Calculated properties

crystal  space group  case  method  remark  result  measured
C2HgN2Se2  C2/m  at 2 GPa  rev-vdW-DF2  -  directionally averaged hole effective mass (harmonic mean) 0.804 m_0  -
tetrabromogermane  C2/c  -  rev-vdW-DF2  doubtful  directionally averaged hole effective mass (harmonic mean) 3.453 m_0  -
Y6WS12  R-3  -  GGA-PBEsol  -  directionally averaged hole effective mass (harmonic mean) 0.580 m_0  -
Lu2CCl2  P-3m1  on the lattice of Sc2CCl2  mBEEF  -  directionally averaged hole effective mass (harmonic mean) 1.014 m_0  -
MgInAlTe4  I-4  -  mTASK  -  directionally averaged hole effective mass (harmonic mean) 0.422 m_0  -
Sn2MgO3  Pmn21  +1% biaxial strain in the (001) plane  LAK  -  directionally averaged hole effective mass (harmonic mean) 0.596 m_0; median optical excitation energy 4.442 eV  -
TaNiGa  F-43m  -  r²SCAN  -  directionally averaged hole effective mass (harmonic mean) 0.221 m_0  -
zinc monoxide  R3m  -  PBEsol+D3  -  directionally averaged hole effective mass (harmonic mean) 0.424 m_0  ZnO (P63mc): hole mass = 0.59 m_e (overall value)
C6H5IN2  P-1  at 4 GPa  rVV10  doubtful  directionally averaged hole effective mass (harmonic mean) 3.224 m_0  -
zinc monoselenide  R3m  +0.5% biaxial strain in the (0001) plane  GGA-PBEsol  -  directionally averaged hole effective mass (harmonic mean) 0.230 m_0; strain energy per atom 0.364 meV atom⁻¹; avg. in-plane stress (+ = tension) 0.653 GPa  unstrained ZnSe (zincblende, F-43m): hole mass = 0.6 m_e (300 K)
Pb4CdS2Se3  R-3m  on the lattice of Pb4MgS2Se3  optB88-vdW  -  directionally averaged hole effective mass (harmonic mean) 0.214 m_0  -
C5N4  R3c  at 3 GPa  PBEsol+D3(BJ)  doubtful  directionally averaged hole effective mass (harmonic mean) 2.302 m_0  -